Task: estimate the r2SCAN+rVV10 result for a self-trapped electron polaron in Rb₂Pt₃S₄ (Fmmm) (remark: no self-trapped carrier was found).
Answer: trapping energy 0.00 eV

Q: What does r²SCAN give for a self-trapped electron polaron in devitrite (Na₂Ca₃Si₆O₁₆) (remark: no self-trapped carrier was found)?
A: The trapping energy is 0.00 eV.

Q: What does r²SCAN give for a self-trapped hole polaron in Y₃IrO₆ (R3̄)?
A: The trapping energy is 0.64 eV, the level above valence band is 1.37 eV and the distortion energy is 0.73 eV.

Q: What does r²SCAN give for a self-trapped electron polaron in ordered Ge₀.₃₁₂₅Si₀.₆₈₇₅ (Cm) (remark: no self-trapped carrier was found)?
A: The trapping energy is 0.00 eV.

Q: What does r2SCAN+rVV10 give for a self-trapped hole polaron in AgZnInTe₃ (Cm) (remark: no self-trapped carrier was found)?
A: The trapping energy is 0.00 eV.

Q: What does r²SCAN give for a self-trapped electron polaron in AgIn₅S₈ (F4̄3m) (remark: no self-trapped carrier was found)?
A: The trapping energy is 0.00 eV.

Task: estimate the r2SCAN+rVV10 result for a self-trapped hole polaron in BiSnBS₄ (P2₁) (remark: no self-trapped carrier was found).
Answer: trapping energy 0.00 eV

Q: What does r2SCAN+rVV10 give for a self-trapped hole in dehydroxylated pyrophyllite (Al2Si4O11) (P-1)?
A: The trapping energy is 1.14 eV, the level above valence band is 2.42 eV, the distortion energy is 1.28 eV and the hopping barrier is 0.43 eV.

Task: estimate the r²SCAN result for a self-trapped hole polaron in PdSeO₄ (C2/c).
Answer: trapping energy 0.07 eV

Q: What does r²SCAN give for a self-trapped hole polaron in BaWO₄-II?
A: The trapping energy is 0.72 eV, the level above valence band is 2.18 eV and the distortion energy is 1.46 eV.

Q: What does r²SCAN give for a self-trapped electron polaron in LuNbO₄ (P2/c)?
A: The trapping energy is 0.54 eV, the level below conduction band is 1.36 eV, the distortion energy is 0.82 eV and the hopping barrier is 0.17 eV.

Q: What does r²SCAN give for a self-trapped hole polaron in pyrochlore Sc₂Si₂O₇ (Fd3̄m)?
A: The trapping energy is 0.56 eV, the level above valence band is 1.68 eV and the distortion energy is 1.12 eV.